Q: What does DFT (PBE) give for CsLaCdN2(100) (Cmc2_1, No. 36) (film 3.7 angstroms in thickness) (remark: doubtful: it includes the strain energy of another functional's geometry)?
A: The surface energy is 0.46 J/m2.

Task: estimate the RPBE result for Ga2PAs(110) (Pmc2_1, No. 26) (film 6.9 angstroms in thickness) (remark: doubtful: it includes the strain energy of another functional's geometry).
Answer: surface energy 0.46 J/m2